Simulation summary

formula  space group  theory  remark  energy of mixing ΔE_mix (reference states: TiN and HfN, both in space group Fm-3m) [meV per atom]
ordered Hf₀.₂₅Ti₀.₇₅N  Pm-3m  WC  doubtful: it includes the strain energy of another functional's geometry  36.15